Computed values

Task: estimate the DD-PBE0 on HSE06 geometries result for an Al–H defect pair (Al_Zr–H_i) in monoclinic ZrO2 [P21/c, no. 14] (charge +1, spin 1/2, about C1 symmetry, nucleus: Zr with 7 O at 2.02 to 2.33 Å, 2.14 Å from the atom with the most spin) (remark: a lower, rearranged state exists).
Answer: ⁹¹Zr nuclear quadrupole coupling constant (NQCC) -27.6 MHz and spin-up minus spin-down electron count in the atom's Voronoi cell -0.016 electrons